Calculated properties

According to r2SCAN+rVV10, La2AsS (space group R-3m) has a L* value of 56, an a* (CIELAB colour) of -9, a CIE 1976 b* coordinate of -6 and a CIELAB chroma of 11.
At the r²SCAN level, Nb2CoSi2 (space group Immm) shows a Bader volume averaged over Nb sites of 14.2 Å³, a Bader volume averaged over Co sites of 13.5 Å³ and a Bader volume averaged over Si sites of 14.1 Å³.
At the r²SCAN level, intermetallic La4NiAg3 (space group P4/mmm) shows a mean atomic volume of 26.2 A^3/atom.
According to r2SCAN+U, KMnP4O12 (space group C2/m) has a heat of formation of -2.41 eV/atom.
At the r²SCAN level, the strontium gallium tin silicide Sr3Ga2SnSi (space group Imm2) shows a Drude plasma frequency of 2.46 eV, an RMS Fermi velocity of 4.80 ×10⁵ m/s, a product of electrical resistivity ρ and carrier mean free path λ of 41.3 ×10⁻¹⁶ Ω m², a minimum unscreened plasma frequency of 1.11 eV, a maximum plasma frequency of 3.13 eV and a figure of merit ρλ along the optimal transport axis of 24.6 ×10⁻¹⁶ Ω m².
At the r²SCAN level, the thallium fluoride TlF3 (space group Im-3) shows a ΔE(VB1–VB2) of 0.00 eV.
At the r2SCAN+rVV10 level, CuTe2Cl (space group P21/c) shows an electron effective mass m* (in-plane) of 0.97 m₀, a m_e* (DOS) of 0.73 m₀, an electron effective density of states (Nc) at 300 K of 1.6e+19 per cm³, an energy difference between the first and second conduction bands of 0.34 eV, a hole effective mass m_p* of 1.4 m₀ and a hole effective mass parallel to the layers of 1.5 m₀.
According to r²SCAN, Ti3Co2Sn3 (space group P-62m) has a C_abs/V of a small sphere in water (400–700 nm) of 11 μm²/μm³ and a C_abs/V of a small sphere in water (700–1350 nm) of 4.6 μm²/μm³.
At the r2SCAN+U level, RbCoCrF6 (space group C2/m) shows an electron m* (∥ c) of 0.82 m₀.
At the r2SCAN+U level, the cesium barium plutonium oxide CsBa2PuO5 (space group Immm) shows an average Bader charge of Cs of 0.83 e, an average Bader charge of Ba of 1.54 e, an average Bader charge of Pu of 2.53 e and an average Bader charge of O of -1.29 e.
According to r2SCAN+rVV10, the gallium niobium telluride GaNb2Te4 (space group C2/m) has an interband contribution to ε_2 at 0.5 eV of 35, an interband contribution to ε_2 at 0.75 eV of 18, an interband contribution to ε_2 at 1 eV of 11, an interband contribution to ε_2 at 1.25 eV of 9.9, an interband contribution to ε_2 at 1.5 eV of 7.0 and an interband contribution to ε_2 at 2 eV of 10.
At the r2SCAN shifted to the HSE06 gap level, Ga3O3N (space group R-3m) shows a n(E ⊥ c) at 589 nm of 2.04 and an index of refraction for c-polarized light (589 nm) of 2.08.
According to r²SCAN, intermetallic Fe2Ni9Ga (space group P4/mmm) has a 3d orbital population per Fe atom (occupied states) of 6.6, a normalized first moment of the occupied Fe 3d projected density of states about E_F of -3.75 eV, a 3d orbital population per Ni atom (occupied states) of 8.8, a normalized first moment of the occupied Ni 3d projected density of states about E_F of -2.34 eV, a 4s orbital population per Ga atom (occupied states) of 1.3 and a normalized first moment of the occupied Ga 4s projected density of states about E_F of -7.62 eV.
At the r²SCAN level, WAlSi (space group P3212) shows a density of states at the Fermi level of 0.49 per eV per atom.
According to HSE06, MnCrGeO6 (space group P42nm) has a size of the largest magnetic moment inside any manganese atomic sphere of 2.61 μB and a size of the largest magnetic moment inside any chromium atomic sphere of 1.71 μB.
According to r²SCAN, intermetallic Ni2Zn (space group P-3m1) has a Bader volume averaged over Ni sites of 11.4 Å³ and a Bader volume averaged over Zn sites of 10.7 Å³.
At the r²SCAN level, intermetallic Zr2TiAu (space group P42/mmc) shows a density of states at the Fermi level of 0.78 per eV per atom.
According to r2SCAN+rVV10, C18H12O6Si (space group P-1) has a NN H–C separation of 1.08 Å, a NN C–O separation of 1.19 Å, a NN C–C separation of 1.38 Å and a NN Si–C separation of 1.86 Å.
According to r2SCAN+U+rVV10, the potassium sodium titanium chloride KNa2TiCl6 (space group P1) has a saturation magnetisation μ_0M_s of 0.045 T.
At the r2SCAN+rVV10 level, C35H24N2O14Rh2 (space group P-1) shows a band gap pressure coefficient of 19.6 meV/GPa, a calculated dE_g/d ln V of -0.23 eV, a calculated rate of change of the minimum vertical gap with the natural logarithm of volume of -0.24 eV and a bulk modulus of 11.8 GPa.
According to r²SCAN, the strontium manganese germanide SrMnGe2 (space group P21/m) has an EFG V_zz (Sr) of -2.06 ×10²¹ V/m², an EFG asymmetry parameter η at the Sr site of 0.86, an abs(C_Q) for Sr of 15.2 MHz, a Sr NQR frequency ν_NQR (highest line) of 2.38 MHz, an EFG V_zz (Mn) of 1.00 ×10²¹ V/m² and an EFG asymmetry parameter η at the Mn site of 0.69.
At the r2SCAN+U+rVV10 shifted to the HSE06 gap level, RbNiInCl6 (space group P312) shows a direct-transition absorption onset at α = 1 × 10⁴ cm⁻¹ of 5.00 eV, a calculated absorption threshold measured from the band-gap energy of 0.35 eV, a direct-transition absorption onset at α = 10 × 10⁴ cm⁻¹ of 5.06 eV, a direct optical absorption coefficient α at λ = 589 nm of 0.00 per μm and an ideal solar cell efficiency for a 0.5 μm thick absorber with direct absorption only of 0.0 %.
According to r²SCAN, intermetallic ZrNbPt4 (space group C2/m) has a density of states at the Fermi level of 0.30 per eV per atom.
At the r²SCAN level, BaCuZnGe2 (space group I-4m2) shows a ρλ along the worst axis of 20.9 ×10⁻¹⁶ Ω m².
At the r2SCAN+rVV10 level, LaMgTe2 (space group Amm2) shows a d ln μ/d ln V of the magnetic moment μ of 1.37 and a bulk modulus of 43.0 GPa.
At the r²SCAN level, intermetallic SrSc4Ag5 (space group P4/mmm) shows a density of states at the Fermi level of 0.68 per eV per atom.
At the r²SCAN level, intermetallic Pt2CuZn (space group Fm-3m) shows a Fermi-level DOS projected onto Pt 5d orbitals (per eV per Pt atom) of 0.10, a Fermi-level DOS projected onto Cu 3d orbitals (per eV per Cu atom) of 0.13 and a Fermi-level DOS projected onto Zn 3d orbitals (per eV per Zn atom) of 0.008.
At the r²SCAN level, BaMgAlSi2 (space group I-4m2) shows an unscreened Drude plasma energy of 4.15 eV, an unscreened plasma energy (minimum over polarisation directions) of 3.08 eV, a lowest plasmon frequency of 12.47 eV, a solar absorptance α_s (opaque) of 50 %, a visible transmittance T_vis at a film thickness of 10 nm of 26 % and a spectral width of the indefinite-permittivity range of 0.00 eV.
According to r²SCAN, intermetallic La2Ru2Sn (space group C2/c) has a 5d orbital population per La atom (occupied states) of 2.1, a normalized first moment of the occupied La 5d projected density of states about E_F of -2.13 eV, a 4f orbital population per La atom (occupied states) of 0.2, a normalized first moment of the occupied La 4f projected density of states about E_F of -1.52 eV, a 4d orbital population per Ru atom (occupied states) of 7.4 and a normalized first moment of the occupied Ru 4d projected density of states about E_F of -1.99 eV.
According to r2SCAN+rVV10, intermetallic In4Sn2Bi5 (space group C2/m) has a heat of formation of 0.07 eV/atom.
According to r²SCAN, intermetallic NiPd3Cu12 (space group P4/mmm) has a NN Cu–Cu separation of 2.49 Å, a NN Ni–Cu separation of 2.49 Å and a NN Pd–Cu separation of 2.58 Å.
At the r2SCAN+rVV10 level, 121Sb Mössbauer spectroscopy of CsSb2Cl7 (space group P-1) shows an average isomer shift relative to InSb of -7.63 mm/s.